Fe3Co3Ni (space group I4mm), (110) surface, 5.2 Å film by r2SCAN+rVV10 → DOS within ~0.2 eV of EF 0.804 states/eV per atom, spin polarisation in the vicinity of the Fermi level -65.14 %, largest local magnetic moment (spin contribution) 3.205 Bohr magnetons
WO2F2, sheet by SevenNet-0 (machine-learned potential) (remark: doubtful) → max. Γ phonon freq. (computed cell) 891.4 1/cm
Ti5Ru4Ga (space group P4/mmm) by PBEsol → lowest zone-center optical phonon frequency (negative if imaginary) 72.96 1/cm
dicalcium cuprate(100) slab (space group Immm), thickness t = 4.8 Å by HSEsol → DOS within ~0.2 eV of EF 0.253 states/eV per atom
Ga4Al3P7 (space group R3), As replacing P (site 3 of 3), 1 out of 21 by r2SCAN → substitution energy 0.17 eV
Ti3AuN (space group Pm-3m), neutral Au vacancy, 35-atom cell by r2SCAN+rVV10 → DOS within ~0.4 eV of EF 0.776 states/eV per atom, spin polarisation in the vicinity of the Fermi level 23.30 %, M_tot per cell 6.372 Bohr magnetons, largest local magnetic moment (spin contribution) 0.276 Bohr magnetons
La3Ru2Cu4(010) slab (space group C2/m), thickness t = 4.2 Å by vdW-DF3-opt2 (remark: doubtful: it includes the strain energy of another functional's geometry) → E_surf 1.25 J m⁻²
MgPbSSe (space group P2/m) by HSE06 → volume per atom 23.4 Å³ per atom
fluorite-type PtSn2(311) slab, thickness t = 5.8 Å by PET-OMAD-S (machine-learned potential) → E_surf 0.89 J m⁻²
PtNi2Cu4 (space group R3m), Fe substituting for Ni (site 1 of 2), 12.5% Fe by r2SCAN (remark: doubtful) → spin polarisation in the vicinity of the Fermi level -35.09 %, M_tot per cell 5.566 Bohr magnetons
LaPdP(11-20) slab (space group P6_3/mmc), thickness t = 8.5 Å by r2SCAN → computed Eg 0.21 eV
BaSr2CrF8(110) slab (space group P-1), thickness t = 7.1 Å by PBEsol+DMFT → maximum long-time d-shell magnetic moment in the paramagnetic phase 3.932 Bohr magnetons, largest instantaneous d-shell magnetic moment 3.959 Bohr magnetons